{"formula": "IrO4Ru", "sg": "Cmmm", "case": "ε_biax = -2.25% in the (100) plane, all other strains zero", "xc": "PBEsol", "density of states within about 0.2 eV of the Fermi level [states/eV per atom]": 0.448, "energy relative to the unstrained cell [meV/atom]": 28.87, "mean in-plane stress, positive in tension [GPa]": -20.32}
{"formula": "wurtzite aluminium phosphide", "sg": "P63mc", "case": "ε_[11-20] = +1%, uniaxial", "xc": "LDA", "volume [Å³/atom]": 20}
{"formula": "Co6TaTi", "sg": "P4/mmm", "xc": "SevenNet-l3i5 (machine-learned potential)", "volume [Å³/atom]": 12}
{"formula": "rhodium ditelluride (RhTe2)", "sg": "Pnnm", "xc": "PET-OMat-S (machine-learned potential)", "remark": "without LO-TO splitting", "highest zone-center phonon frequency [cm-1]": 180}
{"formula": "ReS4W", "sg": "P-6m2", "case": "2 GPa", "xc": "PBE", "density of states within about 0.2 eV of the Fermi level [states/eV per atom]": 0.572}
{"formula": "rhombohedral barium titanium oxide", "xc": "AM05", "formation energy [eV/atom]": -3.3, "measured": "BaTiO3 (P4mm): formation enthalpy -1659.8 kJ/mol, or -3.4405 eV/atom (298 K)"}
{"formula": "TaNbN", "sg": "Cm", "case": "+0.8% uniaxial strain along [100]", "xc": "r²SCAN", "lattice constant a [Å]": 5.342, "lattice constant b [Å]": 9.162, "lattice constant c [Å]": 4.943, "density [g/cm³]": 11.85, "mean distance to the nearest neighbour [Å]": 2.154, "shortest distance from Ta to its first shell of neighbours [Å]": 2.144}
{"formula": "Cl6NiRu", "case": "free-standing 2D crystal, in-plane strain: +0.5%, biaxial", "xc": "PBEsol", "lowest optical phonon at the zone centre (negative if imaginary) [cm⁻¹]": 115.9}
{"formula": "NiV2", "sg": "Fm-3m", "case": "12 GPa", "xc": "LDA", "calculated band gap [eV]": 0.0}
{"formula": "Ga3Al3P5As", "sg": "P3m1", "case": "+1% biaxial strain in the (0001) plane, other dimensions held", "xc": "PBEsol", "hole mass (harmonic mean over directions) [m_e]": 0.322, "energy relative to the unstrained cell [meV/atom]": 2.451, "mean in-plane stress, positive in tension [GPa]": 1.978}
{"formula": "diopside (CaMgSi2O6)", "sg": "C2/c", "xc": "r2SCAN+rVV10", "formation energy [eV/atom]": -3.2, "measured": "formation enthalpy -765.4 kcal/mol (diopside, 298 K)"}
{"formula": "Br3CsV", "sg": "P63/mmc", "case": "biaxially strained by +4.5% in the (10-10) plane", "xc": "PBEsol", "remark": "not the ground state", "net magnetic moment [μB/atom]": 0.6}
{"formula": "CuAu-ordered Al0.5Ga0.5As", "xc": "PBEsol", "hole mass (harmonic mean over directions) [m_e]": 0.129}
{"formula": "HfO2", "sg": "P42/nmc", "case": "at 5 GPa", "xc": "PBE", "change in volume [%]": -2.632}
{"formula": "wurtzite aluminium arsenide", "sg": "P63mc", "case": "biaxially strained by +3% in the (0001) plane", "xc": "PBE0@PBE", "calculated smallest direct gap [eV]": 2.420, "measured": "unstrained AlAs (zincblende, F-43m): smallest direct gap 3.03 eV (300 K, excitonic gap, photoluminescence)"}
{"formula": "PbSi3C2Ge2", "sg": "P3m1", "xc": "GFN1-xTB (tight binding)", "density of states within about 0.2 eV of the Fermi level [states/eV per atom]": 0.211, "shear modulus (Hill average) [GPa]": 23.85, "Young's modulus (Hill average) [GPa]": 65.71, "elastic constant C11 [GPa]": 184.5, "elastic constant C12 [GPa]": 109.1, "elastic constant C13 [GPa]": 28.84}